When orthorhombic Zn3PtCa (space group Cmcm) is calculated with DFT-r2SCAN, the interband part of Im ε(ω) at a photon energy of 0.5 eV is 93, the interband part of Im ε(ω) at a photon energy of 0.75 eV is 66, the interband part of Im ε(ω) at a photon energy of 1 eV is 53, the interband part of Im ε(ω) at a photon energy of 1.25 eV is 37, the interband part of Im ε(ω) at a photon energy of 1.5 eV is 26 and the interband part of Im ε(ω) at a photon energy of 2 eV is 15.
When monoclinic FeCaBaN2 (space group C2/m) is calculated with DFT-r2SCAN, the elastic constant C44 is 23.0 GPa, the elastic constant C55 is 21.4 GPa, the elastic constant C66 is 24.0 GPa, the elastic constant C15 is -2.7 GPa, the elastic constant C25 is -5.2 GPa and the elastic constant C35 is 2.3 GPa.
When monoclinic Pt2Ni6Cr (space group C2/m) is calculated with DFT-r2SCAN, the Vzz(Cr) is 0.93 ×10²¹ V/m², the EFG asymmetry (Cr) is 0.03, the Cr NQCC (absolute value) is 3.36 MHz and the maximum chromium nuclear quadrupole resonance (NQR) frequency is 1.68 MHz.
We ran r2SCAN+U on YBiFe6(BO3)8 (space group P2) and found that its unsigned on-site spin magnetic moment (Fe, w/ SOC) is 4.03 Bohr magnetons.
When ScPdZn2 (space group Fm-3m) is calculated with DFT-r2SCAN, the interband part of Im ε(ω) at a photon energy of 3 eV is 7.2 and the interband part of Im ε(ω) at a photon energy of 5 eV is 9.9.
We ran DFT-r2SCAN on orthorhombic FeMn (space group Pmmn) and found that its plasma frequency is 3.70 eV, its square root of the mean-square Fermi velocity is 4.03 ×10⁵ m/s, its electrical resistivity times electron MFP is 15.0 ×10⁻¹⁶ Ω m², its lowest Drude plasma frequency is 1.74 eV, its max. plasma freq. is 4.79 eV and its ρ0λ along the best axis is 8.43 ×10⁻¹⁶ Ω m².
We ran r2SCAN+rVV10 on Tl3PaV2Se6 (space group C2/m) and found that its electron occupation of the 3d subshell per vanadium atom is 3.7, its VBM-referenced center of mass of the occupied V 3d partial DOS is -1.00 eV, its electron occupation of the 4p subshell per selenium atom is 4.5 and its VBM-referenced center of mass of the occupied Se 4p partial DOS is -2.93 eV.
We ran DFT-r2SCAN on orthorhombic Al4CoZr (space group Pmma) and found that its D(EF) is 0.63 per eV per atom.